Calculated properties

orthorhombic SrZrO₃ in Pnma, #62, (100) surface plane, 11.6 Å thick film by GGA-PBEsol -> CBM depth below vacuum 2.33 eV
In₃Al₂GaSe₄Te₂, ultrathin sheet by PBE+SOC -> CBM depth below vacuum 3.79 eV
2H-WSSe, ultrathin sheet, 1-layer by rev-vdW-DF2 (remark: doubtful) -> CBM depth below vacuum 3.51 eV
rutile TiO₂, (100) surface plane, 4.6 Å thick film by HSE -> CBM depth below vacuum 4.19 eV; vs observed: TiO2 (rutile, P42/mnm): electron affinity = 4 eV (single crystal, derived from Au barrier height, assuming effective mass 9 m0, Au Schottky barrier)